Computed values

amorphous SiO2/predominantly crystalline HfO2 with an oxide layer of 75% dysprosium and 25% lutetium; r2SCAN with HSE06's opening (remark: a learned potential made the glass; 4f levels left out); theoretical slab Eg: 5.046 eV
P63/mmc Cr2AlC(10-10) on I41/amd ScPO4(100); r2SCAN+rVV10; shortest nearest-neighbour distance across the interface: 2.06 Å; interfacial dipole shift: 0.20 eV